According to HSE, a neutral silver antisite on the zinc site (Ag_Zn) in trigonal Ag₃ZnAl₆ (P3̄m1, trigonal) (supercell size: 40 atoms) has a DOS within ~0.4 eV of E_F of 0.271 states/eV per atom. According to BEEF-vdW, As substituting for Sb in Sc4SbTe3 (Cmmm) (1 in 4) has a DOS within ~0.4 eV of E_F of 0.695 states/eV per atom. At the LDA level, monoclinic Ge₂Si₃C₃ (Pm, monoclinic) shows a DOS within ~0.4 eV of E_F of 0.172 states/eV per atom. According to r²SCAN, a titanium-for-tungsten substitution (Ti_W) in cubic WMn₄Ru (F4̄3m, cubic) (substituted fraction x = 1/4) (remark: doubtful: the average over energy may be far from the value at the Fermi level itself, and can even change the other way) has a DOS within ~0.4 eV of E_F of 1.046 states/eV per atom. According to r²SCAN+SOC, rhombohedral HfZrGe₂ (R3̄m, rhombohedral) has a DOS within ~0.4 eV of E_F of 0.212 states/eV per atom. At the GGA-PBEsol level, the neutral titanium vacancy (V_Ti) (site 3 of 3) in trigonal Cr₂Ti₃NbN₆ (P3m1, trigonal) (supercell size: 48 atoms) shows a DOS within ~0.4 eV of E_F of 0.445 states/eV per atom, a spin polarization around the Fermi energy of 11.15 %, a net magnetic moment of the simulation cell (spin only) of 16.73 μB and a maximum site-projected spin moment of 2.052 μB. According to HSE, LiMgLa2Au4Zn4 (C2/m) has a DOS within ~0.4 eV of E_F of 0.441 states/eV per atom and a mixing enthalpy with respect to P3̄m1 MgLaAu₂Zn₂ and P3̄m1 LiLaAu₂Zn₂ of 0.770 meV/atom. According to HSE, tetragonal Ta₂Pt₉Al (P4/mmm, tetragonal) has a DOS within ~0.4 eV of E_F of 0.475 states/eV per atom. In the lab, CoO (Fm-3m) shows an ordered moment of 3.8 μB (for Co, bulk). According to WC, cubic CoO (Fm3̄m, cubic) has a DOS within ~0.4 eV of E_F of 1.515 states/eV per atom, a spin polarization around the Fermi energy of -63.53 % and a maximum site-projected spin moment of 2.308 μB. According to HSE, rhombohedral Sr₂Al₃Sn (R3̄m, rhombohedral) has a DOS within ~0.4 eV of E_F of 0.329 states/eV per atom. According to GGA-PBEsol, a neutral palladium antisite on the tantalum site (Pd_Ta) in tetragonal TaPd₉Zn₂ (P4/mmm, tetragonal) (supercell size: 48 atoms) has a DOS within ~0.4 eV of E_F of 0.822 states/eV per atom. At the r²SCAN level, a nitrogen-for-carbon substitution (N_C) (next to 6 Ti) in trigonal Ti₃TaGa₂C₂ (P3m1, trigonal) (substituted fraction x = 1/8) shows a DOS within ~0.4 eV of E_F of 0.315 states/eV per atom. According to optB88-vdW, a tellurium-for-bromine substitution (Te_Br) in tetragonal Cs₂TaBrI₅ (I4mm, tetragonal) (substituted fraction x = 1/4) has a DOS within ~0.4 eV of E_F of 0.674 states/eV per atom. At the optB88-vdW level, a lithium-for-gallium substitution (Li_Ga) in hexagonal Ti₆Ga₂As (P6̄2m, hexagonal) (dopant: Li, 16.7%) shows a DOS within ~0.4 eV of E_F of 1.030 states/eV per atom. At the HISS level, the neutral cobalt self-interstitial (Coᵢ) in hexagonal LaCoNi (P6̄m2, hexagonal) (supercell size: 24 atoms) (remark: doubtful: the average over energy may be far from the value at the Fermi level itself, and can even change the other way) shows a DOS within ~0.4 eV of E_F of 0.371 states/eV per atom. According to r²SCAN, the neutral gallium vacancy (V_Ga) in tetragonal LaRu₂Ga₂B (P4/mmm, tetragonal) (supercell size: 24 atoms) has a DOS within ~0.4 eV of E_F of 0.428 states/eV per atom.